Compound & System & Method & Remark & Log10 of the zero-point-corrected reverse rate per second (at 125 °C) & Log10 of the zero-point-corrected reverse rate per second (at 400 °C) \\
\hline
a Si dangling bond (backed by two Si and one Ge) near the interface of SiO2 on Si0.75Ge0.25(110) strained to Si & 0.8 Å into the Si0.75Ge0.25 from interface 2, total charge 0, reaction: Si• + H2O → Si-OH + H & LC-ωPBE + transition-state theory with a kT/h prefactor & one path at one site in one model; the bonds that change differ from those named; the released atom ends up bonded, not free; an end point may not be fully relaxed; not checked against measurements & 7.9 & 10.2 \\